Calculated properties

With r²SCAN+rVV10, we obtain for (001)-oriented polar orthorhombic Hf0.5Zr0.5O2 (space group Pca2_1) between short-circuited (110)-oriented molybdenum electrodes (8 cation planes thick, ordered alloy, bcc Mo strained to the oxide's in-plane lattice, abrupt single-domain model, P relative to fluorite (cubic), top Mo electrode with its interface plane replaced by Ru, P away from the top interface) (remark: not checked against measurements) a shift of the top interface's electron barrier from the unmodified interface's of 0.30 eV.
Calculations on a wurtzite Al0.67Sc0.33N(0001) capacitor with short-circuited Mo(110) electrodes (8 cation planes thick, ordered alloy with zigzag chains of the rarer cation, bcc Mo strained to fit the film, single domain, with Ti in place of the metal of the electrode's first plane at its top interface, polarized away from the top interface) with TASK on r²SCAN+rVV10 geometries (remark: not checked against measurements) yield a shift of the top interface's electron barrier from the unmodified interface's of -0.71 eV.
Calculations on a zero-bias junction of w-Al0.67Sc0.33N(0001) with Ti-terminated TiN(111) on both sides (8 cation planes thick, ordered alloy with zigzag chains of the rarer cation, rock-salt TiN strained to fit the film, single domain, with Al in place of the metal of the electrode's first plane at its top interface, polarized toward the top interface) with TASK on r²SCAN+rVV10 geometries (remark: not checked against measurements; the electrode is strained by up to 5.6%) yield a shift of the top interface's electron barrier from the unmodified interface's of -0.02 eV.